Simulation summary

[DFT-r2SCAN] Sr₂Pt₃O₈ in R3̄m, at 300 K: ω at 50% κph accumulation (100 nm grains) = 83 cm⁻¹, ω at 90% κph accumulation (100 nm grains) = 222 cm⁻¹
[DFT-r2SCAN] Sr₃Ta₂O₈ in C2/c, at 300 K: ω at 50% κph accumulation (100 nm grains) = 53 cm⁻¹, ω at 90% κph accumulation (100 nm grains) = 170 cm⁻¹
[DFT-r2SCAN] Cd₂OS in Cm, at 300 K: ω at 50% κph accumulation (100 nm grains) = 53 cm⁻¹, ω at 90% κph accumulation (100 nm grains) = 129 cm⁻¹
[DFT-r2SCAN] Sr₂ZnAsN in P2₁/m, at 600 K: ω at 50% κph accumulation (100 nm grains) = 63 cm⁻¹, ω at 90% κph accumulation (100 nm grains) = 137 cm⁻¹
[DFT-r2SCAN] Sc₂WO₆ in P321, at 600 K: ω at 50% κph accumulation (100 nm grains) = 59 cm⁻¹, ω at 90% κph accumulation (100 nm grains) = 226 cm⁻¹
[r²SCAN+rVV10] I-Cu2WS4 in I-42m, at 300 K: ω at 50% κph accumulation (100 nm grains) = 57 cm⁻¹, ω at 90% κph accumulation (100 nm grains) = 111 cm⁻¹
[DFT-r2SCAN] SrRu₂O₆ in P6₃/mcm, at 600 K: ω at 50% κph accumulation (100 nm grains) = 78 cm⁻¹, ω at 90% κph accumulation (100 nm grains) = 283 cm⁻¹
[r²SCAN+rVV10] BeGeSb2 in I-42d, at 300 K: ω at 50% κph accumulation (100 nm grains) = 66 cm⁻¹, ω at 90% κph accumulation (100 nm grains) = 113 cm⁻¹
[r²SCAN+rVV10] BiIn₂Te₄ in P4/nnc, at 600 K: ω at 50% κph accumulation (100 nm grains) = 25 cm⁻¹, ω at 90% κph accumulation (100 nm grains) = 94 cm⁻¹
[DFT-r2SCAN] H-LaBO₃, at 300 K: ω at 50% κph accumulation (100 nm grains) = 76 cm⁻¹, ω at 90% κph accumulation (100 nm grains) = 262 cm⁻¹
[DFT-r2SCAN] Ba₃P₁₄ in P2₁/c, at 300 K: ω at 50% κph accumulation (100 nm grains) = 32 cm⁻¹, ω at 90% κph accumulation (100 nm grains) = 83 cm⁻¹
[r²SCAN+U] CaMnGeO4 in Pnma, at 600 K: ω at 50% κph accumulation (100 nm grains) = 69 cm⁻¹, ω at 90% κph accumulation (100 nm grains) = 190 cm⁻¹